Calculated properties

When oxygen vacancy in amorphous In–Ga–Zn–O (In:Ga:Zn = 1:3:6) is calculated with HSE06 (relaxed in HSE06) + transition-state theory with r2SCAN prefactors (remark: a learned potential made the glass; not checked against measurements), the standard deviation over samples of E_a for defect diffusion, charge state +2, T from 100 to 400 °C is 0.30 eV.
When hydrogen interstitial (H_i) in a-In-Ga-Zn-O with In:Ga:Zn = 1:4:1 is calculated with HSE06 + transition-state theory with r2SCAN prefactors (remark: a learned potential made the glass; the activation energy is too high, to judge by measurements), the standard deviation over samples of E_a for defect diffusion, charge state +1, T from 100 to 400 °C is 0.16 eV.
When oxygen vacancy in amorphous In–Ga–Zn–O (In:Ga:Zn = 10:1:1) is calculated with r2SCAN + transition-state theory (remark: a learned potential made the glass; not checked against measurements), the standard deviation over samples of E_a for defect diffusion, charge state +2, T from 100 to 400 °C is 0.05 eV.
When oxygen vacancy in amorphous In–Ga–Zn–O (In:Ga:Zn = 2:1:3) is calculated with HISS + transition-state theory with r2SCAN prefactors (remark: a learned potential made the glass; not checked against measurements), the standard deviation over samples of E_a for defect diffusion, charge state +2, T from 100 to 400 °C is 0.32 eV.
We ran DD-PBE0 + transition-state theory with r2SCAN prefactors on H interstitial in amorphous In-Ga-O (In:Ga = 2:1) (remark: a learned potential made the glass; the activation energy is too high, to judge by measurements) and found that its standard deviation over samples of E_a for defect diffusion, charge state +1, T from 100 to 400 °C is 0.13 eV.
When H interstitial in amorphous In-Ga-O (In:Ga = 1:5) is calculated with HISS + transition-state theory with r2SCAN prefactors (remark: a learned potential made the glass; the activation energy is too high, to judge by measurements), the standard deviation over samples of E_a for defect diffusion, charge state +1, T from 100 to 400 °C is 0.18 eV.
When hydrogen interstitial (H_i) in a-In-Ga-Zn-O with In:Ga:Zn = 3:2:1 is calculated with HSE06 + transition-state theory with r2SCAN prefactors (remark: a learned potential made the glass; the activation energy is too high, to judge by measurements), the standard deviation over samples of E_a for defect diffusion, charge state +1, T from 100 to 400 °C is 0.19 eV.
We ran HSE06 + transition-state theory with r2SCAN prefactors on hydrogen interstitial (H_i) in a-In-Ga-Zn-O with In:Ga:Zn = 2:3:1 (remark: a learned potential made the glass; the activation energy is too high, to judge by measurements) and found that its standard deviation over samples of E_a for defect diffusion, charge state +1, T from 100 to 400 °C is 0.15 eV.